Simulation summary

Calculations on the band of the antisymmetric Hf-Cl stretch of Cl bonded to Hf (one mode per cell) at the reacting site after the step Ga-O-H* + HfCl4 → Ga-O-HfCl3* + HCl (earlier: GaMe3 binds at O-H and loses Me as CH4, then H2O replaces the grafted group's Me with OH, releasing CH4 (twice)) on α-cristobalite SiO2(101) with 4.9 single silanols per nm² (1.6 nm² cell) with GGA-PBEsol (remark: such values missed their lab check in r2SCAN+rVV10; another conformer than in r2SCAN+rVV10; the product may have lower forms; less sure, as it couples to atoms that were held) yield a wave number (harmonic) of 363 cm^-1.